Calculations on interstitial H near the Ge(110)/GeO2 interface (depth 2.4 Å in Ge (interface 2), bonded to 2 Ge in charge state +1 and to 1 Ge in charge state -1) with r2SCAN meta-GGA (remark: one site in one model; shallow levels aren't counted) yield a charge state of lowest formation energy over the whole Ge band gap of 1 e.

Calculations on V_O defect in the interface region of HfO2 on Ge(001) (HfO2/Ge(001) interface 1 (upper Ge face), 2.4 Å into the a-HfO2, site coordinated by 3 Hf) with HISS (remark: one site in one model; shallow levels aren't counted; a lower structure may be missing) yield a charge state of lowest formation energy over the whole Ge band gap of 2 e.